Simulation summary

- rhombohedral Hf3Zr2C4N (R-3m, rhombohedral), V_C (q = 0) (next to 6 Hf), relative to the pure elements, supercell of 30 atoms: GGA-PBEsol (remark: doubtful: it relaxed to a cell whose proportions differ from the given one's by over 8%) formation enthalpy 1.25 eV
- monoclinic Ni2AuAgSn4 (C2/m, monoclinic), (010) surface, 10.2 Å thin film: BEEF-vdW theoretical band gap E_g 0.00 eV
- tetragonal Ti2Te (I4/mmm, tetragonal): PET-MAD-S 1.6 (machine-learned potential) ΔE_f -0.48 eV per atom
- tetragonal HfGeO4 (I4_1/amd, tetragonal): HSE theoretical band gap E_g 6.35 eV
- Mo2Se3Te (C2/m), sheet, 2 layers: r²SCAN+D3(BJ) ionisation energy 4.74 eV
- tetragonal ordered Ba0.5Sr0.5 (I4_1/amd, tetragonal): N12-SX near-Fermi-level density of states (DOS, window half-width ≈ 0.2 eV) 0.909 states/eV per atom
- monoclinic Mg3Sn5O8 (Pm, monoclinic), V_Sn (q = 0) (site 3 of 5), 32-site supercell: HSE06+D3(BJ) theoretical largest energy gap near the Fermi level 0.839 eV, theoretical E_gap (HOMO-LUMO) 0.000 eV
- hexagonal LaRhIn (P-62m, hexagonal), (10-10) surface, 19.6 Å thin film: r²SCAN electron work function 2.81 eV